Computed values

180° domain wall parallel to (10-10) in Al₀.₅₈₃Y₀.₄₁₇N (wurtzite, P6_3mc), zigzag IDB* wall, 1 random configuration, cell size 216 sites | HSE06 on r2SCAN+rVV10 geometries (remark: not checked against measurements; the walls aren't all flat) | domain wall formation energy per unit area: 87 mJ/m² | mean DW migration barrier, planar wall, per step: 246 mJ/m²
quartz (silica) (P3₂21), Cr(Si) defect, M_tot = 3 μ_B at q = -1, M_tot = 4 μ_B at q = -2, metastable state at q = -2 | r2SCAN meta-GGA (remark: one charge would lose its carrier to a band; such barriers missed their lab check, and real ones can be far lower) | electron capture barrier Eb (classical, CCD, initial charge state q = -1): 0.37 eV
H-terminated Si(100)-(2×1) with one H per dimer atom, reaction Si-H* + TaCl5 → Si-TaCl4* + HCl (ligand exchange on a hydrogen-ended surface), in-plane supercell area of 1.18 nm² | transition-state theory on rev-vdW-DF2//r2SCAN+rVV10 (remark: not checked against measurements) | log10 of the pseudo-first-order rate constant (s⁻¹) for reaction of a free site with the gas at 1 Torr and 100 °C: -6.3 | log10 of the pseudo-first-order rate constant (s⁻¹) for reaction of a free site with the gas at 1 Torr and 200 °C: -4.8 | log10 of the pseudo-first-order rate constant (s⁻¹) for reaction of a free site with the gas at 1 Torr and 300 °C: -3.7 | log10 of the pseudo-first-order rate constant (s⁻¹) for reaction of a free site with the gas at 1 Torr and 400 °C: -3.0 | log10 k for the surface reaction of the adsorbed reactant (k in s⁻¹, 100 °C): -3.8 | log10 k for the surface reaction of the adsorbed reactant (k in s⁻¹, 200 °C): -0.3
gaseous AlH3(NMe3), name: trihydrido(trimethylamine)aluminium | ωB97X-D3(BJ) | zero-point energy: 3.949 eV
MoF₆(ads) → MoF₅(ads) + F(ads) on the Mo(111) surface | optB88-vdW//rev-vdW-DF2 (remark: this method puts whole depositions too far uphill) | ΔE_rxn (species adsorbed separately): -2.22 eV
Al at the Σ5 [001] symmetric tilt grain boundary with (210) boundary plane in fcc Ir, dopant on Ir site, 6.05 dopant atoms/nm² | PBEsol + Landauer transport (remark: the same calculation in r2SCAN missed its lab check on pure metals' clean boundaries; may not be converged) | additional specific resistance due to the solute: 0.588 fΩ m² | area-specific resistance: 1.04 fΩ m² | 1 − T̄ (T̄ = mean electron transmission probability): 68.1 % | ballistic Landauer conductance per unit area: 0.6576 ×10¹⁵ S/m²
Ni5/Ru(0001), putative global minimum, unreacted with the surface | r2SCAN+rVV10 (remark: this method missed its lab check; the program warned about an electronic state) | Eb/n relative to isolated adatoms (positive = attractive): 0.37 eV | adatom detachment energy (one atom, final state an isolated adatom): 0.71 eV | energy per metal atom referenced to the bulk phase of the metal: 0.43 eV | E_bind per atom, free-atom reference (positive = stable): 4.42 eV | energy required to break up into separate 3- and 2-atom clusters on the surface: 0.87 eV
InGaZnO₄ in the amorphous phase, O atom (bonded to 2 In and 1 Ga; 2.69 Å from the defect) at interstitial H (charge -1; as a hydroxyl; nearest metals Ga at 2.3 Å, In at 2.8 Å, In at 2.9 Å, In at 3.2 Å and In at 3.3 Å) | r2SCAN meta-GGA (remark: not checked against measurements; a learned potential made the glass; it may ionize in a larger cell; metals trap two of the electrons, and in HSE06 such forms are almost never as stable as charge +1; without the cell's charged background, about 0.2 eV higher per unit of positive charge; with the core hole its sign may differ) | O 1s binding energy shift without final-state effects, relative to the O average in the defect-free film: -0.42 eV | initial-state contribution to the O 1s binding energy shift, referenced to the same atom with no defect present: -0.16 eV
β-Si3N4(0001) with 6.0 NH2 and 6.0 NH per nm², etch step (*N)2(*NH)SnF + HF(g) + H2O(g) → (*N)2SnF2···*NH2 + H2O(g) (HF adding across the Sn-N back bond (to *NH), with H2O as the proton's relay; Sn in place of the reacting Si atom), 1.50 nm² cell | HSE06-D3(BJ)//r2SCAN+rVV10 (remark: r2SCAN+rVV10 missed its lab check on barriers; a lower path may exist) | Ea (from the adsorbed state): 1.14 eV | E(TS) − E(separated reactants): -0.14 eV | reverse barrier from the adsorbed products: 1.38 eV
Si adatom on the Ca-terminated (110) surface of CrB-type CaSi, most stable termination, unreconstructed | RPBE (remark: the same calculation in r2SCAN missed its lab check on pure metals' adatoms; its lowest form is Si vacancy plus 2 × Si adatom; uses lower magnetic states in which it wasn't relaxed; this ideal face wouldn't be stable in equilibrium) | migration barrier along [001]: 0.78 eV | TS energy along [001] relative to the unreconstructed defect: 0.68 eV
Ga₂O₃ in the amorphous phase, O atom (of those within 4 Å) whose 1s level changes most at an O vacancy (charge +2) | LAK on r2SCAN geometries (remark: such values missed their lab check; a learned potential made the glass; some sites aren't minima in HSE06; some sites include a lasting rearrangement of the glass) | ¹⁷O C_Q magnitude (mean of 16 sites): 5.32 MHz | min abs(C_Q) of ¹⁷O over 16 sites: 3.38 MHz | ¹⁷O C_Q magnitude (max of 16 sites): 7.37 MHz | ¹⁷O C_Q magnitude std. dev. (1σ, 16 sites): 1.13 MHz
the gas-phase ligand exchange TaCl5 + SiH2Cl2 → TaHCl4 + SiHCl3 | ωB97X-D3(BJ) | entropy of the singlet transition state relative to the separated reactants at 298 K and 1 bar: -174.3 J/(mol K) | zero-point energy correction to the activation enthalpy from separated reactants (singlet pathway): 4.7 kJ/mol